DFT results

| formula | symmetry | case | functional | remark | isotropic ⁶⁷Zn hyperfine coupling a [MHz] | axial ⁶⁷Zn hyperfine coupling b (A∥ = a + 2b) [MHz] |
|---|---|---|---|---|---|---|
| ZnO | - | As substituting for Zn, charge +2, spin 1/2, about C3v symmetry, nucleus: Zn with 4 O at 1.96 to 2.03 Å, 5.13 Å from the atom with the most spin | r2SCAN on HSE06 geometries | this charge is never the stable one; the isotropic part lacks core polarization | 3.73 | 0.26 |
| ZnGaInO₄ | P2/m | oxygen–gallium divacancy, Ga and Zn ordered in rows, charge 0, spin 1/2, on the O site with 2 Ga and 2 Zn at a mean 1.99 Å, about C1 symmetry, nucleus: Zn with 4 O at 1.96 to 1.99 Å, 1.99 Å from the atom with the most spin | r2SCAN on HSE06 geometries | the isotropic part lacks core polarization | -17.5 | -2.14 |